Simulation summary

Q: What does r²SCAN give for the Σ7 (321)[-111] symmetric tilt grain boundary in fcc Al?
A: The minimum Al–Al separation is 2.61 Å.